Simulation summary

When the (11-20) surface of InAl3As2Sb2 [P3m1] (6.4 Å film) is calculated with HSE06 hybrid DFT, the computed Eg is 1.19 eV.

We ran PBE0 on CaMn2As2 [P-3m1] and found that its computed widest gap in the density of states around EF is 1.792 eV, its computed energy separation between the highest filled and lowest empty states is 1.792 eV and its largest atomic spin magnetic moment is 4.445 μ_B.

When ThCd2 [P6/mmm] is calculated with GGA-PBEsol (remark: doubtful), the density of electronic states g(E) within roughly 0.2 eV on either side of the Fermi level is 0.804 states/eV per atom and the average electron speed at the Fermi level is 4.742 10⁵ m/s.

When the point defect As_Sn in AuAgSn4 [C2/m] (1 in 16) is calculated with GGA-PBEsol, the density of electronic states g(E) within roughly 0.4 eV on either side of the Fermi level is 0.433 states/eV per atom.

We ran GGA-PBEsol on Mg3Sc4Rh(110) [P4/mmm] (6.9 Å film) (remark: doubtful) and found that its magnetization M is 0.03 μB/atom.

We ran r²SCAN+rVV10 on the point defect Si_N in VNCl4 [P-1] (1 in 6) (remark: doubtful: differences from other cells or methods may come from unequal k-meshes, smearings or other settings) and found that its largest atomic spin magnetic moment is 1.877 μ_B.

We ran r2SCAN meta-GGA on Se substituting for Te in Sc5SbTe4 [I4/m] (1 in 12) and found that its energy of substitution is -1.02 eV.

We ran r²SCAN+D3(BJ) on Re2SSe2Te [P-1] and found that its computed Eg is 0.94 eV.